Calculations on the (001) Rh$_{3}$W surface (Pmmn) (4.7 Å film) with r²SCAN yield a near-Fermi-level density of states (DOS, window half-width ≈ 0.2 eV) of 1.387 states/eV per atom.
With MS-PBEl, we obtain for V$_{3}$Te$_{2}$ (I4/mmm) a near-Fermi-level density of states (DOS, window half-width ≈ 0.2 eV) of 0.740 states/eV per atom.
Calculations on the (100) surface of Nb3Rh7 (C2/m) (13.7 Å film) with PBEsol yield a near-Fermi-level density of states (DOS, window half-width ≈ 0.2 eV) of 0.722 states/eV per atom.
With LDA, we obtain for the (11$\bar{2}$0) fcc gold surface (10.3 Å film) a near-Fermi-level density of states (DOS, window half-width ≈ 0.2 eV) of 0.330 states/eV per atom.
Calculations on the (100) platinum monoboride surface (I4/mmm) (5.7 Å film) with r2SCAN+D3(BJ)-ATM+SOC (remark: doubtful) yield a near-Fermi-level density of states (DOS, window half-width ≈ 0.2 eV) of 0.265 states/eV per atom.
With rev-vdW-DF2, we obtain for the (100) ruthenium monoboride surface (I4$_{1}$md) (8.5 Å film) a near-Fermi-level density of states (DOS, window half-width ≈ 0.2 eV) of 0.687 states/eV per atom.
Calculations on the (100) Ag$_{4}$Pt$_{5}$ surface (I4/mmm) (8.5 Å film) with r2SCAN+SOC yield a near-Fermi-level density of states (DOS, window half-width ≈ 0.2 eV) of 0.855 states/eV per atom.
With HSE06, we obtain for the (100) RhZrMg$_{2}$ surface (I4/mmm) (10.7 Å film) a near-Fermi-level density of states (DOS, window half-width ≈ 0.2 eV) of 0.572 states/eV per atom.
With N12, we obtain for the (10$\bar{1}$0) AgPt surface (P$\bar{3}$m1) (9.6 Å film) (remark: doubtful: the cells may differ in a second way, such as a distortion that only some of them made, so their differences needn't come from the stated change) a near-Fermi-level density of states (DOS, window half-width ≈ 0.2 eV) of 0.765 states/eV per atom.
Calculations on TaHfGe (P4/nmm) with PBEsol yield a near-Fermi-level density of states (DOS, window half-width ≈ 0.2 eV) of 0.395 states/eV per atom.
Experiment gives Pt3Fe (Cu3Au type, Pm-3m) an ordered moment of 3.3 μB (for Fe, 0 K, saturation moment). Calculations on Pt$_{3}$Fe (P6$_{3}$/mmc) with r²SCAN yield a near-Fermi-level density of states (DOS, window half-width ≈ 0.2 eV) of 0.601 states/eV per atom, a spin polarization near E$_{F}$ of -20.11 % and a largest atomic spin magnetic moment of 3.567 μB.
With PBEsol, we obtain for a two-dimensional crystal of ReNb$_{3}$Se$_{8}$ (Cm) (2 layers) a near-Fermi-level density of states (DOS, window half-width ≈ 0.2 eV) of 0.556 states/eV per atom and a largest atomic spin magnetic moment of 0.000 μB.